First-principles data

Within a tunnelling model on r2SCAN (our DFT code, on VASP's structure), B substituting for Si in atomic layer 1 of the interface between amorphous Ti0.50Si0.50 and Si (site 3, coordinated by 2 Ti and 3 Si, sample 15) is found to have a log10 of the contact resistivity in Ω cm² of -8.93.